electron-impact ion-pair formation from gas-phase PtOF giving PtO⁺ and F⁻ was studied in B2GP-PLYP-D3(BJ)//ωB97X-D3(BJ) (remark: not checked against measurements; a ground state's spin is unsure), where its thermochemical threshold at 0 K equals 10.45 eV.

the gas-phase dissociative electron attachment e⁻ + SiHMe → SiH + CH3⁻ was studied in r²SCAN-D4//ωB97X-D3(BJ) (remark: not checked against measurements), where its thermochemical threshold at 0 K equals 3.03 eV.

Within ωB97M-V//ωB97X-D3(BJ), the gas-phase dissociative electron attachment e⁻ + TaF5(SMe2) → TaF5⁻ + Me2S (remark: not checked against measurements) is found to have a thermochemical threshold at 0 K of -0.20 eV.

the gas-phase dissociative electron attachment e⁻ + SnMe2Br2 → SnMeBr2⁻ + CH3 was studied in B2GP-PLYP-D3(BJ)//ωB97X-D3(BJ) (remark: not checked against measurements), where its thermochemical threshold at 0 K equals -0.39 eV.